First-principles data

formula, space group, functional, remark, E_form [eV/atom]
CaNbIr2Al, "I-4m2, #119", SG4, doubtful: it includes the strain energy of another functional's geometry, -0.52